Calculations on the gas-phase ligand exchange TiBr4 + AlH(CH3)2 → TiHBr3 + Al(CH3)2Br with collision-limit rate theory on PW6B95-D3(BJ)//ωB97X-D3(BJ) (remark: not checked against measurements; no saddle was found, and the real rate may be far lower) yield a base-10 logarithm of an upper limit to the limiting high-pressure rate constant k∞ in cm³ molecule⁻¹ s⁻¹ at 100 °C of -9.8, a base-10 logarithm of an upper limit to the limiting high-pressure rate constant k∞ in cm³ molecule⁻¹ s⁻¹ at 200 °C of -9.6, a base-10 logarithm of an upper limit to the limiting high-pressure rate constant k∞ in cm³ molecule⁻¹ s⁻¹ at 300 °C of -9.6 and a base-10 logarithm of an upper limit to the limiting high-pressure rate constant k∞ in cm³ molecule⁻¹ s⁻¹ at 400 °C of -9.5.
Calculations on the insertion WOF4(g) + SiH2(g) → WO(SiH2F)F3(g) with collision theory for hard spheres 5 Å across (remark: not checked against measurements; no saddle was found, and the real rate may be far lower; may be far slower at low pressure) yield a base-10 logarithm of an upper limit to the limiting high-pressure rate constant k∞ in cm³ molecule⁻¹ s⁻¹ at 100 °C of -9.4, a base-10 logarithm of an upper limit to the limiting high-pressure rate constant k∞ in cm³ molecule⁻¹ s⁻¹ at 200 °C of -9.3, a base-10 logarithm of an upper limit to the limiting high-pressure rate constant k∞ in cm³ molecule⁻¹ s⁻¹ at 300 °C of -9.3 and a base-10 logarithm of an upper limit to the limiting high-pressure rate constant k∞ in cm³ molecule⁻¹ s⁻¹ at 400 °C of -9.2.
Calculations on the protonolysis reaction CuCl(g) + HCOOH(g) → Cu(HCOO)(g) + HCl(g) with collision-limit rate theory on r2SCAN-D4//ωB97X-D3(BJ) (remark: the same calculation in ωB97M-V missed its lab check on rates; no saddle was found, and the real rate may be far lower; the pair may be trapped as a complex) yield a base-10 logarithm of an upper limit to the limiting high-pressure rate constant k∞ in cm³ molecule⁻¹ s⁻¹ at 100 °C of -15.9, a base-10 logarithm of an upper limit to the limiting high-pressure rate constant k∞ in cm³ molecule⁻¹ s⁻¹ at 200 °C of -14.5, a base-10 logarithm of an upper limit to the limiting high-pressure rate constant k∞ in cm³ molecule⁻¹ s⁻¹ at 300 °C of -13.7 and a base-10 logarithm of an upper limit to the limiting high-pressure rate constant k∞ in cm³ molecule⁻¹ s⁻¹ at 400 °C of -13.0.
Calculations on HfI4 + BH3 → HfHI3 + BH2I (gas-phase ligand exchange) with collision-limit rate theory on PW6B95-D3(BJ)//ωB97X-D3(BJ) (remark: not checked against measurements; no saddle was found, and the real rate may be far lower) yield a base-10 logarithm of an upper limit to the limiting high-pressure rate constant k∞ in cm³ molecule⁻¹ s⁻¹ at 100 °C of -24.3, a base-10 logarithm of an upper limit to the limiting high-pressure rate constant k∞ in cm³ molecule⁻¹ s⁻¹ at 200 °C of -20.6, a base-10 logarithm of an upper limit to the limiting high-pressure rate constant k∞ in cm³ molecule⁻¹ s⁻¹ at 300 °C of -18.2 and a base-10 logarithm of an upper limit to the limiting high-pressure rate constant k∞ in cm³ molecule⁻¹ s⁻¹ at 400 °C of -16.5.
With collision-limit rate theory on CCSD(T)//ωB97X-D3(BJ), we obtain for CuCl + BH3 → CuH + BH2Cl (gas-phase ligand exchange) (remark: not checked against measurements; no saddle was found, and the real rate may be far lower) a base-10 logarithm of an upper limit to the limiting high-pressure rate constant k∞ in cm³ molecule⁻¹ s⁻¹ at 100 °C of -12.1, a base-10 logarithm of an upper limit to the limiting high-pressure rate constant k∞ in cm³ molecule⁻¹ s⁻¹ at 200 °C of -11.4, a base-10 logarithm of an upper limit to the limiting high-pressure rate constant k∞ in cm³ molecule⁻¹ s⁻¹ at 300 °C of -11.0 and a base-10 logarithm of an upper limit to the limiting high-pressure rate constant k∞ in cm³ molecule⁻¹ s⁻¹ at 400 °C of -10.7.
Calculations on Al(C2H5)3 + BH3 → AlH(C2H5)2 + BH2CH2CH3 (gas-phase ligand exchange) with collision theory for hard spheres 5 Å across (remark: not checked against measurements; no saddle was found, and the real rate may be far lower; the pair may be trapped as a complex) yield a base-10 logarithm of an upper limit to the limiting high-pressure rate constant k∞ in cm³ molecule⁻¹ s⁻¹ at 100 °C of -9.2, a base-10 logarithm of an upper limit to the limiting high-pressure rate constant k∞ in cm³ molecule⁻¹ s⁻¹ at 200 °C of -9.2, a base-10 logarithm of an upper limit to the limiting high-pressure rate constant k∞ in cm³ molecule⁻¹ s⁻¹ at 300 °C of -9.1 and a base-10 logarithm of an upper limit to the limiting high-pressure rate constant k∞ in cm³ molecule⁻¹ s⁻¹ at 400 °C of -9.1.
With collision-limit rate theory on ωB97M-V//ωB97X-D3(BJ), we obtain for the gas-phase ligand exchange Zn(CH3)2 + AlH3 → ZnH(CH3) + AlH2(CH3) (remark: not checked against measurements; no saddle was found, and the real rate may be far lower) a base-10 logarithm of an upper limit to the limiting high-pressure rate constant k∞ in cm³ molecule⁻¹ s⁻¹ at 100 °C of -9.3, a base-10 logarithm of an upper limit to the limiting high-pressure rate constant k∞ in cm³ molecule⁻¹ s⁻¹ at 200 °C of -9.3, a base-10 logarithm of an upper limit to the limiting high-pressure rate constant k∞ in cm³ molecule⁻¹ s⁻¹ at 300 °C of -9.2 and a base-10 logarithm of an upper limit to the limiting high-pressure rate constant k∞ in cm³ molecule⁻¹ s⁻¹ at 400 °C of -9.2.
With collision-limit rate theory on PBE0-D3(BJ)//ωB97X-D3(BJ), we obtain for ScBr3 + Zn(C2H5)2 → Sc(C2H5)Br2 + Zn(C2H5)Br (gas-phase ligand exchange) (remark: not checked against measurements; no saddle was found, and the real rate may be far lower) a base-10 logarithm of an upper limit to the limiting high-pressure rate constant k∞ in cm³ molecule⁻¹ s⁻¹ at 100 °C of -11.4, a base-10 logarithm of an upper limit to the limiting high-pressure rate constant k∞ in cm³ molecule⁻¹ s⁻¹ at 200 °C of -10.8, a base-10 logarithm of an upper limit to the limiting high-pressure rate constant k∞ in cm³ molecule⁻¹ s⁻¹ at 300 °C of -10.5 and a base-10 logarithm of an upper limit to the limiting high-pressure rate constant k∞ in cm³ molecule⁻¹ s⁻¹ at 400 °C of -10.3.